## cubic Cu [Fm-3m], Au on Cu's site at the extrinsic stacking fault on (111)
r²SCAN results
remark: this method missed its lab check
change in fault energy per 1% of sites, estimated for a dilute random solid solution: -0.3 mJ/m²

## cubic Ir [Fm-3m], Mn on Ir's site at the intrinsic stacking fault on (111)
r²SCAN results
remark: this method missed its lab check
change in fault energy per 1% of sites, estimated for a dilute random solid solution: -17.4 mJ/m²

## Ag [Fm-3m], Cr on Ag's site at the intrinsic stacking fault on (111)
r²SCAN results
remark: this method missed its lab check
change in fault energy per 1% of sites, estimated for a dilute random solid solution: 0.4 mJ/m²

## cubic Al [Fm-3m], La on Al's site at the coherent twin boundary on (111)
r2SCAN (VASP) results
remark: this method missed its lab check; the reference site may not be converged
change in fault energy per 1% of sites, estimated for a dilute random solid solution: -10.1 mJ/m²

## Pt [Fm-3m], La on Pt's site at the intrinsic stacking fault on (111)
r²SCAN results
remark: this method missed its lab check
change in fault energy per 1% of sites, estimated for a dilute random solid solution: -31.5 mJ/m²

## cubic Rh [Fm-3m], Cu on Rh's site at the coherent twin boundary on (111)
r²SCAN results
remark: this method missed its lab check
change in fault energy per 1% of sites, estimated for a dilute random solid solution: -2.6 mJ/m²

## hexagonal Zr [P6₃/mmc], In on Zr's site at the I2 stacking fault on (0001)
r²SCAN results
remark: this method missed its lab check
change in fault energy per 1% of sites, estimated for a dilute random solid solution: -17.5 mJ/m²

## hexagonal Ru [P6₃/mmc], Sb on Ru's site at the I2 stacking fault on (0001)
r²SCAN results
remark: this method missed its lab check; the reference site may not be converged
change in fault energy per 1% of sites, estimated for a dilute random solid solution: -46.7 mJ/m²

## hexagonal Hf [P6₃/mmc], La on Hf's site at the I2 stacking fault on (0001)
r²SCAN results
remark: this method missed its lab check
change in fault energy per 1% of sites, estimated for a dilute random solid solution: -11.8 mJ/m²

## cubic Au [Fm-3m], In on Au's site at the intrinsic stacking fault on (111)
r2SCAN (VASP) results
remark: this method missed its lab check
change in fault energy per 1% of sites, estimated for a dilute random solid solution: -3.3 mJ/m²

## hexagonal Os [P6₃/mmc], P on Os's site at the I2 stacking fault on (0001)
r²SCAN results
remark: this method missed its lab check; the reference site may not be converged; a lower structure may be missing
change in fault energy per 1% of sites, estimated for a dilute random solid solution: -38.6 mJ/m²

## hexagonal Ti [P6₃/mmc], Sb on Ti's site at the I2 stacking fault on (0001)
r²SCAN results
remark: this method missed its lab check; the reference site may not be converged
change in fault energy per 1% of sites, estimated for a dilute random solid solution: -35.3 mJ/m²

## cubic indium antimonide InSb [F-43m], P on Sb's site at the intrinsic stacking fault on (111), charge state 0
r2SCAN (VASP) results
remark: not checked against measurements; no larger than its uncertainty
change in the fault energy per 1% of sites (of the Sb sites, estimated for a dilute random solution): 0.0 mJ/m²

## cubic aluminum phosphide AlP [F-43m], As on P's site at the intrinsic stacking fault on (111), charge state 0
r2SCAN (VASP) results
remark: not checked against measurements; no larger than its uncertainty
change in the fault energy per 1% of sites (of the P sites, estimated for a dilute random solution): 0.0 mJ/m²

## hexagonal Re [P6₃/mmc], Sb on Re's site at the I2 stacking fault on (0001)
r²SCAN results
remark: this method missed its lab check; the reference site may not be converged
change in fault energy per 1% of sites, estimated for a dilute random solid solution: 7.9 mJ/m²